DFT results

With AM05, we obtain for Bi2RuFeO6 (R-3m) a net magnetic moment of 0.60 μB per atom.